neutral Al atom interacting with a neutral Ir atom in vacuum, zero of energy at infinitely separated atoms, lowest electronic state obtained
functional: scalar-relativistic LDA
remark: not checked against measurements; lacks spin-orbit coupling, which matters here
interaction energy (0.9 Å apart): 176.0 eV
interaction energy (1 Å apart): 108.9 eV
interaction energy (1.1 Å apart): 67.33 eV
interaction energy (1.2 Å apart): 40.87 eV
interaction energy (1.3 Å apart): 24.21 eV
interaction energy (1.4 Å apart): 13.64 eV

neutral Ne atom interacting with a neutral Pb atom in vacuum, zero of energy at infinitely separated atoms, lowest electronic state obtained
functional: scalar-relativistic LDA
remark: not checked against measurements
interaction energy (0.6 Å apart): 705.4 eV
interaction energy (0.7 Å apart): 415.7 eV
interaction energy (0.8 Å apart): 257.2 eV

neutral Tl atom interacting with a neutral Bi atom in vacuum, zero of energy at infinitely separated atoms, lowest electronic state obtained
functional: scalar-relativistic r²SCAN
remark: not checked against measurements; lacks spin-orbit coupling, which matters here
interaction energy (1.2 Å apart): 182.2 eV
interaction energy (1.3 Å apart): 118.1 eV
interaction energy (1.4 Å apart): 76.89 eV
interaction energy (1.5 Å apart): 50.21 eV
interaction energy (1.6 Å apart): 32.75 eV
interaction energy (1.8 Å apart): 13.64 eV

isolated neutral Li–Li diatomic system, zero of energy at infinitely separated atoms, lowest electronic state obtained
functional: scalar-relativistic PBE0
remark: not checked against measurements
interaction energy (0.05 Å apart): 2025.1 eV
interaction energy (0.07 Å apart): 1318.4 eV
interaction energy (0.1 Å apart): 812.8 eV
interaction energy (0.125 Å apart): 591.4 eV
interaction energy (0.15 Å apart): 452.1 eV
interaction energy (0.2 Å apart): 291.1 eV

neutral He atom interacting with a neutral I atom in vacuum, zero of energy at infinitely separated atoms, lowest electronic state obtained
functional: scalar-relativistic CCSD(T)
remark: not checked against measurements
interaction energy (2.4 Å apart): 0.241 eV
interaction energy (2.6 Å apart): 0.111 eV
interaction energy (2.8 Å apart): 0.045 eV
interaction energy (3 Å apart): 0.014 eV

neutral S atom interacting with a neutral Sb atom in vacuum, zero of energy at infinitely separated atoms, lowest electronic state obtained
functional: scalar-relativistic ωB97M-V
remark: not checked against measurements
interaction energy (1.2 Å apart): 60.58 eV
interaction energy (1.3 Å apart): 39.84 eV
interaction energy (1.4 Å apart): 25.17 eV
interaction energy (1.5 Å apart): 14.89 eV
interaction energy (1.6 Å apart): 7.838 eV
interaction energy (1.8 Å apart): 0.072 eV

neutral Al atom interacting with a neutral Pt atom in vacuum, zero of energy at infinitely separated atoms, lowest electronic state obtained
functional: scalar-relativistic ωB97M-V
remark: not checked against measurements
interaction energy (0.25 Å apart): 9509.6 eV
interaction energy (0.3 Å apart): 6081.8 eV
interaction energy (0.35 Å apart): 4089.5 eV
interaction energy (0.4 Å apart): 2853.0 eV
interaction energy (0.45 Å apart): 2033.3 eV
interaction energy (0.5 Å apart): 1472.4 eV

neutral Li atom interacting with a neutral Cl atom in vacuum, zero of energy at infinitely separated atoms, lowest electronic state obtained
functional: scalar-relativistic LDA
remark: not checked against measurements
interaction energy (0.05 Å apart): 10453.5 eV
interaction energy (0.07 Å apart): 6679.2 eV
interaction energy (0.1 Å apart): 3982.3 eV
interaction energy (0.125 Å apart): 2807.9 eV
interaction energy (0.15 Å apart): 2082.7 eV
interaction energy (0.2 Å apart): 1275.6 eV